Calculated properties

Within DFT-r2SCAN, Gd,Ta-codoped polar orthorhombic HfO2 (Pca2₁) with 3.12% Gd and 3.12% Ta on the cation sites (at zero stress, single quasirandom Hf30GdTaO64 supercell without domain walls, tensor axes: 1 long axis, 3 along P (P = 0 in fluorite)) (remark: not checked against measurements) is found to have an elastic modulus C44 of 95 GPa, an elastic modulus C55 of 90 GPa and an elastic modulus C66 of 134 GPa.